Simulation summary

According to LDA, neutral interstitial S in Sr2B2S5 (No. 1) (cell size N_atoms = 36) has a calculated maximum bandgap in the neighbourhood of the Fermi energy of 2.438 eV and a calculated energy separation between the highest filled and lowest empty states of 2.438 eV.